RPBE//r²SCAN+rVV10 predicts that the etch step *Ga + *SbH2 + HF(g) → *Ga-F + SbH3(g) (HF turning SbH2 into SbH3; once the site has reacted with 2 HF) on clean GaSb(110) surface (1.58 nm² cell) (remark: not checked against measurements; a higher saddle may lie on the way; the reference surface relaxed to a lower form) has an intrinsic activation energy (relative to the adsorbed reactant) of 1.03 eV, a transition-state energy relative to the separated reactants of 0.79 eV and an energy barrier of the back reaction from the adsorbed products of 0.16 eV.
r²SCAN on r²SCAN+rVV10 geometries predicts that a C atom (in C4H10AlO4; bonded to 3 H and Al) of the adsorbed product of the step O-AlMe(OiPr)* + O3 → O-AlMe(OCMe2-OOOH)* (earlier: AlMe2(OiPr) monomer binds at O-H and loses Me as CH4) on hydroxylated α-Al2O3(0001), with 15.3 bridging OH per nm² (coverage 0.73 per nm²) (remark: the product may have lower forms) has a Bader charge on C in the ground state of -0.68 e, a final-state Bader charge of C, including the core-hole charge of -1.32 e and an adsorbate's uptake of Bader electrons in response to core ionisation (overstates the charge transfer) of 0.10.
ωB97M-V/SMD//B3LYP-D4 predicts that the second transition state in the aqueous cleavage of the Si-Si bond of SiHF2-SiH3 (a cluster model of silicon) by F⁻ with NH4⁺ (3 further explicit waters, etchant at 1 mol/L, its parts already together, associative path; at this point: Si-Si breaks) has a Si-Si Wiberg bond order (bond to the leaving group) of 0.23, an IAO-derived charge of the silicon center of 1.70 e and a partial charge on the leaving silicon from intrinsic atomic orbital analysis of -0.22 e.
rev-vdW-DF2//r²SCAN+rVV10 predicts that the etch step (*Si)(*SiH)2Si• + CH3F(g) → (*Si)(*SiH)2SiF + CH3(g) (the dangling bond taking F from CH3F) on Si(110):H (1 H per top Si) (1.25 nm² cell) (remark: not checked against measurements) has an initial-state adsorption energy Ead (negative for binding) of -0.17 eV, a ΔE_rxn with reactants and products at infinite separation of -0.77 eV, an E(adsorbed products) − E(separated reactants) of -0.90 eV and an energy required to desorb the volatile reaction product of 0.13 eV.
r²SCAN with semicore states predicts that a Ga atom (bonded to 4 O at 1.82 to 1.92 Å) (the 3rd highest in coupling of 3 such) in gallium zinc oxide (amorphous, 5 Ga per 1 Zn) (defect-free, quenched sample 6) (remark: such values missed their lab check; a learned potential made the glass) has a ⁷¹Ga NMR quadrupolar coupling parameter C_Q of -24.3 MHz.
DD-PBE0 on HSE06 geometries predicts that K_Ga in wurtzite GaN in P6₃mc, No. 186 (charge +1, spin 3/2, about Cs symmetry, nucleus: K with 5 N at 2.36 to 3.20 Å, part of the defect, 2.36 Å from the atom with the most spin) (remark: a state with opposed spins is lower; the ground state is unsure; the isotropic part lacks core polarization) has an isotropic hyperfine constant a_iso of potassium-39 of 14.3 MHz and a b for ³⁹K (A∥ = a + 2b) of -1.37 MHz.
r²SCAN + one-dimensional multiphonon theory with HSE06 coupling gives Cu_La in hexagonal La₂O₃ in P3̄m1, No. 164 (net spin 1 μB at charge -1 and 0 μB at charge -2) (remark: it has rearranged away from the named sites; one vibration describes it poorly; such values missed their lab check badly, and real capture can be far faster) a direct non-radiative multiphonon capture cross-section for electrons at 300 K, defect initially in charge state -1 of 2.2e-18 cm².
TASK on r²SCAN geometries predicts that Zn2SnO4 (P4122) with Mo on 6.25% of the Zn sites (1.5×10²¹ cm⁻³) (periodic array of neutral dopants, site beside 6 O, at the undoped r2SCAN lattice, no spin-orbit coupling) (remark: the same calculation in HSE06 missed its lab check) has a calculated change in Eg with doping (host-like valence edge to host-like conduction edge) of 0.038 eV.
rev-vdW-DF2 predicts that interstitial N in the subsurface of Al-terminated Al₃Ta(110) (1.4 N atoms/nm², most stable site 2.15 to 5 Å deep) has a N height above the topmost atoms of the clean surface of -3.91 Å, a N–Al NN distance of 1.98 Å, a N–Ta NN distance of 2.09 Å and a Bader effective charge of N of -2.52 e.
RPBE on rescaled r²SCAN geometries gives the V_Al–Cl complex in tetragonal Nb-Al compound NbAl₃ in I4/mmm, No. 139 (the lowest of the inequivalent Al sites, Cl next to 4 Nb and 8 Al) (remark: not checked against measurements) a vacancy trapping energy of interstitial chlorine neglecting zero-point energy (positive when trapping is favorable) of 4.03 eV and a vacancy trap binding energy for the chlorine interstitial (attraction positive, r2SCAN ZPVE included) of 4.06 eV.
r2SCAN gives a Ga atom (bonded to 5 O; 3.87 Å from the defect) at interstitial H (charge +1; as a hydroxyl; nearest metals Ga at 2.4 Å, Ga at 2.5 Å, Ga at 2.9 Å, In at 3.0 Å and Ga at 3.1 Å) in amorphous In-Ga oxide (In:Ga = 1:5) (remark: not checked against measurements; a learned potential made the glass; includes a lasting rearrangement of the glass; without the cell's charged background, about 0.2 eV higher per unit of positive charge; with the core hole its sign may differ) a Ga 1s XPS binding energy shift (initial-state approximation) referenced to the mean of all Ga sites in the defect-free film of 0.15 eV and a Ga 1s BE shift (initial state only, same atom, defective minus pristine) of 0.01 eV.
r2SCAN gives interfacial diffusion of In at the Cu(111)/TaN(0001) coincidence interface with N-terminated WC-type TaN (matched at 4:3 surface cells, rotated by 30°, TaN strained by -0.6% and -0.6%) (remark: this method missed its lab check; an idealized interface) a migration energy of the substitutional indium–copper vacancy complex along [1̄01] of 0.75 eV and a migration energy of the substitutional indium–copper vacancy complex along [12̄1] of 0.75 eV.
r²SCAN on HSE06 geometries gives the La_Zr–Ti_Zr center in monoclinic ZrO₂ in P2₁/c, No. 14 (charge -2, spin 1/2, about C1 symmetry, nucleus: Zr with 7 O at 2.06 to 2.23 Å, 3.27 Å from the atom with the most spin) (remark: hardly checked against measurements for such a metal; the isotropic part lacks core polarization; in a test radical the isotropic part was over 25% off the all-electron value) a ⁹¹Zr anisotropic hyperfine coupling constant b (A∥ = a + 2b) of -0.28 MHz.
DD-PBE0 on HSE06 geometries gives the P_Si–v_Si center in 3C-SiC in F4̄3m, No. 216 (3C polytype, charge -1, spin 1, about Cs symmetry, nucleus: Si with 4 C at 1.83 to 1.91 Å, 1.83 Å from the atom with the most spin, mean of 2 alike) a site spin magnetisation (Voronoi-cell integration) of 0.010 electrons.
optB88-vdW//rev-vdW-DF2 predicts that the reaction Ru(cymene)(tmm)* → Ru(cymene)* + tmm* on Ru(0001) precovered with 7.5 NH per nm² (1.59 nm² cell, cymene: p-cymene, tmm: trimethylenemethane) (remark: the same calculation in rev-vdW-DF2 missed its lab check on clean surfaces' barriers; the layer has a lower arrangement that the search missed; the layer rearranges into a lower form than its reference; only an estimate, as no saddle converged) has an activation energy from the adsorbed reactant of 2.52 eV and an energy of the activated complex relative to the reactant in the gas phase of 1.30 eV.
r²SCAN ΔSCF on r²SCAN+rVV10 geometries predicts that a C atom (in C8H13Pt; bonded to H and 2 C, and to 2 W of the surface; one of 2 alike) of reacted Pt(MeCp)Me3 (split into C8H13Pt (on W) and CH3 (on W)) on bare (110)-oriented tungsten surface (coverage 0.88 per nm²) (remark: not checked against measurements; other products may be lower) has a core-level C 1s binding-energy shift (relative to C bonded to H, 2 C and Pt in gaseous Pt(MeCp)Me3, a mean over 4 such atoms, after adding the adsorbate-free surface's work function) of -0.89 eV, an initial-state part of the C 1s shift (relative to C bonded to H, 2 C and Pt in gaseous Pt(MeCp)Me3, a mean over 4 such atoms, after adding the adsorbate-free surface's work function) of 1.55 eV and a final-state (screening) part of the C 1s shift (relative to C bonded to H, 2 C and Pt in gaseous Pt(MeCp)Me3, a mean over 4 such atoms, after adding the adsorbate-free surface's work function) of -2.44 eV.
r²SCAN + T-matrix predicts that B_In in bixbyite In₂O₃ (C2-symmetric In site, charge +2, B relaxed off the site) (remark: not checked against measurements; the defect's scattering is probably a little low; a charged defect's resonance can depend on the cell's size) has a lowest resonant phonon-scattering frequency, sharp or broad, from the scattering phase shifts of 4.8 THz.
PBEsol on HSE06 geometries gives the Ta_Hf–Y_Zr center in HfZrO₄ (hafnium zirconium oxide) in Pc, No. 7 (polar orthorhombic phase, Hf and Zr in alternate (001) planes, charge +1, spin 1/2, about C1 symmetry, nucleus: Y with 8 O at 2.19 to 3.02 Å, part of the defect, 2.38 Å from the atom with the most spin) (remark: a lower, rearranged state exists) a site spin magnetisation (Voronoi-cell integration) of -0.002 electrons.
PBEsol ΔSCF on r²SCAN geometries gives the Li_Al–Y_Al center in wurtzite AlN in P6₃mc, No. 186 (charge -2, atom: N with 2 Al at 1.78 Å, 1 Li at 2.03 Å and 1 Y at 2.08 Å, 2.0 Å from the defect) (remark: such values missed their lab check) a N 1s core-level binding energy shift from the defect-free crystal of -2.50 eV.
HSE06 predicts that the N_O–N_O center in alpha-quartz GeO₂ (charge +1, spin 1/2, about C1 symmetry, nucleus: O with 2 Ge at 1.72 to 1.75 Å, 3.66 Å from the atom with the most spin) has a ¹⁷O HFC principal value Aii (lowest in magnitude) of -2.44 MHz, an intermediate-magnitude principal value of the ¹⁷O hyperfine tensor of -2.54 MHz, an oxygen-17 hyperfine interaction tensor eigenvalue farthest from zero of -7.50 MHz and a core correction A1c to the ¹⁷O Fermi-contact hyperfine coupling of 1.14 MHz.
rev-vdW-DF2 gives SiH3N(CH3)2 adsorbed on Si-terminated CoSi2(111) precovered with 6.3 CH2CHCH2 per nm² (1.12 nm² cell) (remark: the surface itself rearranges; the search may have missed a lower arrangement of the layer) a maximum C-N bond length within the adsorbate of 1.46 Å, an intramolecular N–Si bond length of the adsorbed species of 1.73 Å and a maximum Si-H bond length within the adsorbate of 1.51 Å.
r²SCAN molecular dynamics predicts that one impact of a neutral 35 eV Ar atom on rearranged form of bare β-Si3N4(0001) (incident along the normal, aimed at a point 0.1 Å from the middle of the widest gap between the top atoms, on a line that passes 0.24 Å from N 1.7 Å below the top and 1.54 Å from Si 1.9 Å below the top, slab at 0 K, depths below the host's highest atom, negative above it) (remark: one trajectory, not a mean) has a ΔPE at 48.2 fs of 21.40 eV, a ΔPE at 90 fs of 21.87 eV, a ΔPE at 162.4 fs of 13.21 eV, a ΔPE at 184.4 fs of 8.47 eV, a ΔPE at 200.2 fs of 6.98 eV and a ΔPE at 229.6 fs of 7.13 eV.
HSE06-D3(BJ)//r²SCAN+rVV10 predicts that the etch step CH3Cl(g) → CH3 (on 1 As) + Cl (on 1 In) (CH3Cl breaking its C-Cl bond) on bare InAs(110) (1.57 nm² cell) (remark: not checked against measurements) has an initial-state adsorption energy Ead (negative for binding) of -0.58 eV and a reaction energy ΔEr (product relative to isolated reactants) of -1.51 eV.
ωB97M-V//ωB97X-D3(BJ) gives the gas-phase ion-pair formation e⁻ + BMe2(tBu) → BMe(tBu)⁺ + CH3⁻ + e⁻ (remark: not checked against measurements) a 0 K thermochemical limit for the reaction of 10.07 eV.
r²SCAN on r²SCAN+rVV10 geometries predicts that a C atom (bonded to H and 2 C; one of 2 alike) of intact adsorbed InCp on bare (111)-oriented copper surface (coverage 1.14 per nm²) has a Bader charge on C in the ground state of -0.17 e, a final-state Bader charge of C, including the core-hole charge of -1.27 e and an adsorbate's uptake of Bader electrons in response to core ionisation (overstates the charge transfer) of 0.60.
PBEsol ΔSCF on r²SCAN+rVV10 geometries predicts that a C atom (in C4H10AlO; bonded to 3 H and Al) of reacted AlMe2(OiPr) (split into C4H10AlClO (with Cl from the slab, with no bond to the surface) and CH3 (on Ge)) on Si0.5Ge0.5(100)-(2×1), with one Cl on each dimer atom (coverage 0.82 per nm²) (remark: its lab check passed, but had no case like this; one random arrangement of the alloy; other products may be lower) has a C 1s core ionization energy (relative to the vacuum level of the surface with no adsorbate, calibrated using one experimental peak) of 289.16 eV.
rev-vdW-DF2 on r²SCAN+rVV10 geometries predicts that the reaction Ge-Se + HF → Ge-F + H-Se of one molecule with one Ge-Se bond in a-GeSe (at one 2.4 Å bond picked as typical, with the attacked Ge bonded to 4 Se, and the leaving Se to 2 Ge at an angle of 98° to the bond) (remark: not checked against measurements; a learned potential made the glass) has an energy of the molecular precursor state relative to the gas-phase molecule plus the empty glass of -0.12 eV.
LC-ωPBE-D3(BJ)/SMD//B3LYP-D4 gives the aqueous cleavage of the Si-O bond of Si(OSiH3)3-OSiH3 (a cluster model of SiO2) by H2F3⁻ (3 further explicit waters, etchant at 1 mol/L, associative path) (remark: this method missed its lab check; the change with temperature is unreliable) a log10(k_Eyring/s⁻¹) per bond at 80 °C with 1 mol/L etchant of 1.8.
ωB97M-V/SMD//B3LYP-D4 predicts that SiH₂(OH)-Ge(SiH₃)₃ (SiGe cluster model) + F⁻ at TS1 of aqueous Si-Ge bond cleavage (3 further explicit waters, etchant at 1 mol/L, associative path; at this point: Si-F forms) has a Wiberg bond order (WBO) of the forming silicon–fluorine bond of 0.20.
r²SCAN+rVV10 predicts that the reaction Si-O + NH3 → Si-NH2 + H-O of one molecule with one Si-O bond in amorphous CaMgSi2O6 (at one 1.68 Å bond picked as typical, with the attacked Si bonded to 4 O, and the leaving O to 2 Si and 1 Ca at angles of 89° and 124° to the bond) (remark: barely checked against measurements; a learned potential made the glass; other bonds change too; probably about 0.2 eV too low, to judge by coupled cluster on molecules; the search is unsure in glasses with a metal; the highest of 2 saddles; includes the molecule's move from another atom, where it may react more easily) has an activation energy relative to the molecule's lowest-energy state next to the bond of 0.57 eV.
HSE06 gives O on N's site next to Si on B's site in BN in F-43m (in its lowest form at each charge) (remark: the pair may not be bound; not checked against measurements) a ΔE^f (q = +2, EF = Ev, hydrostatic, ΔV/V0 = -1.5%) of 297 meV, a ΔE^f (q = +2, EF = Ev, hydrostatic, ΔV/V0 = +1.5%) of -290 meV, a change in defect formation energy at -2% biaxial strain in the (001) plane, most favorable orientation, charge state +2, Fermi level at the VBM of 819 meV, a change in defect formation energy at +2% biaxial strain in the (001) plane, most favorable orientation, charge state +2, Fermi level at the VBM of -247 meV, a formation energy at -1% strain under [110] uniaxial stress relative to the unstrained crystal, charge state +2, energetically most favourable orientation, Fermi level at the valence band maximum of 245 meV and a formation energy at +1% strain under [110] uniaxial stress relative to the unstrained crystal, charge state +2, energetically most favourable orientation, Fermi level at the valence band maximum of -76 meV.
LAK on r²SCAN geometries gives AlSb (F-43m) with Se replacing 1.56% of the Sb atoms (2.7×10²⁰ cm⁻³) (periodic array of neutral dopants, at the undoped r2SCAN+rVV10 lattice, no spin-orbit coupling) (remark: not checked against measurements; its carriers are neither clearly free nor bound) a host-core-aligned shift of the valence band maximum (VBM) with doping of -0.024 eV, a Bloch spectral weight of the VB edge of 98 % and a Se-projected weight of the valence-band edge of 0.3 %.